Computed values

Formula, Space group, Case, Method, Remark, Result
Cu2HfAs2, "P-3m1, no. 164", "neutral lithium at an interstitial site (Li_i), 30-atom cell, from the pure elements", HSE06, doubtful: it includes the strain energy of another functional's geometry, defect formation enthalpy ΔH_f -0.4 eV
Cd2Si2PAs3, "C2, no. 5", -, LDA, -, E_f -0.1 eV atom⁻¹
Sc5Co4Cu, "P4/mmm, no. 123", "(110) slab, 8.7 Å film", r²SCAN+rVV10, -, workfunction 3.9 eV
zinc orthosilicate-V, "Imma, no. 74", "manganese incorporated on the silicon sublattice (Mn_Si), 1 in 4", r²SCAN-L, doubtful: it includes the strain energy of another functional's geometry, substitutional energy 3.6 eV
Mg6CdZnO8, "Cmmm, no. 65", -, r2SCAN, -, a-axis length 6.077 Å; unit cell dimension b 17.25 Å; c-axis length 3.027 Å
La4Te3S, "R-3m, no. 166", "yttrium incorporated on the lanthanum sublattice (Y_La) (next to 6 Te), 1 in 16", HSE06, -, density of states N(E) averaged over approximately E_F ± 0.4 eV 0.472 states/eV per atom
Cs2IrOCl5, Cmcm, "(001) surface, 17.3 Å film", HSE06, -, calculated band-gap energy 2.6 eV
PtAu, Cmmm, "(100) surface, 8.3 Å film", r²SCAN+SOC, -, workfunction 5.0 eV